| Compound | Case | Method | Remark | Result |
|---|---|---|---|---|
| SiO2 on (111)-oriented Si | O atom (bonded to 2 Si at 1.63 to 1.64 Å with an angle of 150°; 0.0 Å from the defect's centre; 4.2 Å into the amorphous SiO2 from the interface) at an O dangling bond (backed by one Si) (charge 0; spin moment 1 μB; 4.2 Å into the amorphous SiO2 from the interface) in a stack | PBEsol ΔSCF on HSE06 geometries | atoms' shifts narrowly missed their lab check; one small model of the interface; atoms move off their sites; the defect has rebonded away from its first site | initial-state O 1s binding energy shift relative to the same atom in the defect-free structure 0.15 eV; final-state component of the O 1s CLS vs. the same atom in the defect-free cell -0.65 eV |
| hydroxylated α-Al2O3(0001) surface with 15.3 bridging OH groups per nm² | O atom (in C4H10AlO4; bonded to 2 O) of the adsorbed product of the step O-AlMe(OiPr)* + O3 → O-Al(OiPr)(OOOMe)* (earlier: AlMe2(OiPr) monomer binds at O-H and loses Me as CH4), surface coverage 0.73 nm⁻² | r2SCAN ΔSCF on r2SCAN+rVV10 geometries | not checked against measurements; the product may have lower forms | initial-state part of the O 1s shift (relative to O bonded to 2 O in gaseous O3) -6.21 eV |
| fluorinated wurtzite ZnO(10-10) (F coverage 11.9 nm⁻²) | surface O atom (bonded to Zn, and to Mo of the adsorbate; 0.9 Å above the adsorbate-free surface's top heavy atom) beside intact adsorbed MoF6, surface coverage 0.75 nm⁻² | r2SCAN ΔSCF on r2SCAN+rVV10 geometries | its lab check passed, but had no case like this; the surface is metastable, as it has a lower form; partly dissociated, with a bond stretched by over 18%; at best metastable, as a reacted form is lower; a bond of the surface opens | O 1s XPS shift due to initial-state effects, measured from the substrate's own peak 1.19 eV |
| rocksalt MgO | Pd-for-Mg substitution, charge +2, atom: O with 1 Pd at 2.03 Å and 5 Mg at 2.14 to 2.25 Å, 2.0 Å from the defect | r2SCAN ΔSCF | such values missed their lab check | O 1s initial-state CLS vs. defect-free bulk 2.23 eV |
| amorphous SiO2 with a surface Si-CH3 density of 4.1 nm⁻² | surface O atom (bonded to Si; 4.1 Å below the adsorbate-free surface's top heavy atom) beside intact adsorbed OH, surface coverage 0.69 nm⁻² | r2SCAN ΔSCF on r2SCAN+rVV10 geometries | its lab check passed, but had no case like this; one small patch, and a learned potential made the glass; at best metastable, as a reacted form is lower; a bond of the surface opens; about the mean of a spin-split line | O 1s XPS shift due to initial-state effects, measured from the substrate's own peak 0.84 eV |
| hydroxylated m-HfO2(001) slab with 7.6 bridge-bonded OH per nm² of surface | O atom (bonded to H and O; accepting an H bond from O, donating an H bond to O) of intact adsorbed H2O2, surface coverage 0.95 nm⁻² | r2SCAN ΔSCF on r2SCAN+rVV10 geometries | its lab check passed, but had no case like this | O 1s XPS shift due to initial-state effects, measured from the substrate's own peak 2.31 eV |
| hexagonal La2O3(0001) hydroxylated to 10.0 OH groups/nm² | surface O atom (bonded to 3 La, and to Ta of the adsorbate; 0.2 Å below the adsorbate-free surface's top heavy atom) beside the adsorbed product of the step O-H* + O-Ta(NMe2)4* → (O)2Ta(NMe2)3* + HNMe2 (earlier: Ta(NMe2)5 binds at O-H and loses NMe2 as HNMe2), surface coverage 0.83 nm⁻² | r2SCAN ΔSCF on r2SCAN+rVV10 geometries | its lab check passed, but had no case like this; one of several forms of this termination; the surface is metastable, as it has a lower form; the substrate's O line converged slowly; the product may have lower forms | O 1s XPS shift due to initial-state effects, measured from the substrate's own peak 0.39 eV |
| hydroxylated bixbyite In2O3(111) surface with 3.4 bridging OH groups per nm² | O atom (in C2H6InO3; bonded to H and O; donating an H bond to O) of the adsorbed product of the step O-InMe2* + O3 → O-InMe(CH2-OOOH)* (earlier: InMe3 binds at O-H and loses Me as CH4), surface coverage 0.56 nm⁻² | r2SCAN ΔSCF on r2SCAN+rVV10 geometries | its lab check passed, but had no case like this; the product may have lower forms | O 1s XPS shift due to initial-state effects, measured from the substrate's own peak 3.07 eV |
| amorphous Si2N2O surface bearing 1.7 NH2, 3.4 OH and 3.4 NH nm⁻² | O atom (bonded to Si of the surface) of reacted O2 (split into O (on N) and O (on Si)), surface coverage 0.85 nm⁻² | r2SCAN ΔSCF on r2SCAN+rVV10 geometries | not checked against measurements; one small patch, and a learned potential made the glass; the surface is metastable, as it has a lower form; other products may be lower | O 1s CLS in the initial-state approximation, relative to O bonded to 2 H in an isolated H2O molecule -0.48 eV |
| bare (111)-oriented rhodium surface | O atom (bonded to C; O-C 1.15 Å; one of 2 alike) of intact adsorbed dicobalt hexacarbonyl tert-butylacetylene, surface coverage 1.01 nm⁻² | r2SCAN ΔSCF on r2SCAN+rVV10 geometries | not checked against measurements; partly dissociated, with a bond stretched by over 18%; at best metastable, as a reacted form is lower | initial-state part of the O 1s shift (relative to O bonded to C in gaseous CCTBA, after adding the adsorbate-free surface's work function) -0.15 eV |
| adsorbate-free Y2O3(111) in the bixbyite structure | O atom (bonded to Mo, and to Y of the surface) of intact adsorbed MoO2Cl2, surface coverage 0.52 nm⁻² | r2SCAN ΔSCF on r2SCAN+rVV10 geometries | not checked against measurements; partly dissociated, with a bond stretched by over 18%; at best metastable, as a reacted form is lower | O 1s binding-energy shift excluding final-state relaxation, relative to O bound to Mo in gaseous MoO2Cl2 -1.06 eV |